DFT results

1. Ba₃Pt₄Sn₄ (I-42m), La incorporated on the Ba sublattice (LaBa), 1 out of 9: PBEsol density of states within about 0.4 eV of the Fermi level 0.614 states/eV per atom
2. Ni₃Rh (I4/mmm), (100) surface, film 5.3 angstroms in thickness: PBEsol surface energy 2.64 J/m²
3. MgPPt₅ (P4/mmm): OFR2 density of states within about 0.4 eV of the Fermi level 0.413 states/eV per atom
4. Cs2PdS2 (Cmc21), (100) surface, 3.7 Å film: HSE12+SOC computed smallest direct gap 2.060 eV